Computed values

Compound, System, Method, Remark, Result
O vacancy near the (11-20)-oriented 4H-SiC/SiO₂ interface, "interface 2, depth 4.7 Å into a-SiO₂, 2 silicon neighbors", r2SCAN, one site in one model; one charge is only metastable; the same calculation in HSE06 missed its lab check, transition level above valence band of 4H-SiC (+1/0) -0.31 eV
an O vacancy near the interface of Al2O3 on 4H-SiC(0001), "0.8 Å into the amorphous Al2O3 from interface 1, the Si face, (0001), of 4H-SiC against Al2O3, at a site bonded to 1 Al + 1 Si", HSE06, one site in one model; includes a wider rearrangement of the stack; a lower structure may be missing; this method missed its lab check, transition level above valence band of 4H-SiC (+2/0) 1.13 eV; transition level below conduction band of 4H-SiC (+2/0) 2.01 eV; transition level above valence band of amorphous Al2O3 (+2/0) 2.82 eV; transition level below conduction band of amorphous Al2O3 (+2/0) 2.62 eV